DFT results

| Crystal | System | Functional | Remark | Result |
|---|---|---|---|---|
| diamond cubic Si | Ge_{Si} defect, charge 0, atom: Si with 3 Si at 2.35 Å and 1 Ge at 2.40 Å, 2.4 Å from the defect | PBEsol ΔSCF on r²SCAN geometries | such values missed their lab check; one k-point can split like atoms by about 0.3 eV; the frozen core may make Si's shifts 10 to 20% too large | Si 2p core-level shift relative to the perfect crystal 0.02 eV |
| atomistic model 3 of SiO2 on the (001) surface of silicon | Si atom (bonded to 3 Si at 2.37 to 2.42 Å; 1.9 Å from the defect's centre; 3.9 Å into the Si from the interface) at a Si vacancy (charge +1; spin moment 1 μB; 4.8 Å into the Si from the interface) in a stack | r²SCAN ΔSCF on HSE06 geometries | atoms' shifts narrowly missed their lab check; one small model of the interface; the mean of any spin-split line; the frozen core made Si's shifts 12% too large in test molecules | Si 2p CLS vs. the same atom with the defect absent 0.64 eV |